GGA-PBEsol run on polar orthorhombic (Pca21) HfO2 with La on 6.25% of the cation sites and compensating vacancies on 1.56% of the O sites, film orientation (111), biaxial strain +2%, alloy model: one Hf30La2O63 SQS, domain state: single, tensor axes: 1 = long axis, 3 = P direction from the fluorite reference (remark: not checked against measurements) finished: elastic modulus C44 = 76 GPa, elastic modulus C55 = 55 GPa, elastic modulus C66 = 94 GPa
GGA-PBEsol run on polar orthorhombic (Pca21) ZrO2 with Be on 3.12% of the cation sites and compensating vacancies on 1.56% of the O sites, film orientation (111), biaxial strain -2%, alloy model: one Zr31BeO63 SQS, domain state: single, tensor axes: 1 = long axis, 3 = P direction from the fluorite reference (remark: not checked against measurements) finished: elastic modulus C44 = 80 GPa, elastic modulus C55 = 88 GPa, elastic modulus C66 = 118 GPa
r2SCAN+rVV10 run on polar orthorhombic (Pca21) ZrO2 with Al on 9.38% of the cation sites and V on 9.38% of the cation sites, stress-free, one quasi-random Zr26Al3V3O64 cell, single domain, axis 1 the long one and 3 along the polarization as counted from fluorite (remark: not checked against measurements; the polar phase is strongly distorted) finished: elastic modulus C44 = 66 GPa, elastic modulus C55 = 36 GPa, elastic modulus C66 = 71 GPa
r2SCAN+rVV10 run on polar orthorhombic (Pca21) HfO2 with Gd on 6.25% of the cation sites and compensating vacancies on 1.56% of the O sites, film orientation (111), biaxial strain +3%, alloy model: one Hf30Gd2O63 SQS, domain state: single, tensor axes: 1 = long axis, 3 = P direction from the fluorite reference (remark: not checked against measurements) finished: elastic modulus C44 = 78 GPa, elastic modulus C55 = 31 GPa, elastic modulus C66 = 84 GPa
r²SCAN run on polar orthorhombic (Pca21) Hf0.5Zr0.5O2 with Al on 18.8% of the cation sites and compensating vacancies on 4.69% of the O sites, stress-free, one quasi-random Hf13Zr13Al6O61 cell, single domain, axis 1 the long one and 3 along the polarization as counted from fluorite (remark: not checked against measurements) finished: elastic modulus C44 = 77 GPa, elastic modulus C55 = 65 GPa, elastic modulus C66 = 88 GPa
r²SCAN run on polar orthorhombic (Pca21) ZrO2 with Al on 6.25% of the cation sites, Ga on 6.25% of the cation sites and compensating vacancies on 3.12% of the O sites, stress-free, one quasi-random Zr28Al2Ga2O62 cell, single domain, axis 1 the long one and 3 along the polarization as counted from fluorite (remark: not checked against measurements; the polar phase is strongly distorted) finished: elastic modulus C44 = 64 GPa, elastic modulus C55 = 44 GPa, elastic modulus C66 = 63 GPa
GGA-PBEsol run on polar orthorhombic (Pca21) Hf0.5Zr0.5O2 with Ga on 6.25% of the cation sites and compensating vacancies on 1.56% of the O sites, film orientation (001), biaxial strain -1%, alloy model: one Hf15Zr15Ga2O63 SQS, domain state: single, tensor axes: 1 = long axis, 3 = P direction from the fluorite reference (remark: not checked against measurements) finished: elastic modulus C44 = 71 GPa, elastic modulus C55 = 71 GPa, elastic modulus C66 = 112 GPa
r²SCAN run on Ge-doped, O-deficient polar orthorhombic Pca2_1 ZrO2 with Ge on 3.12% of cation sites and uncompensated vacancies on 1.56% of O sites, at zero stress, single quasirandom Zr31GeO63 supercell without domain walls, tensor axes: 1 long axis, 3 along P (P = 0 in fluorite) (remark: not checked against measurements) finished: elastic modulus C44 = 82 GPa, elastic modulus C55 = 77 GPa, elastic modulus C66 = 109 GPa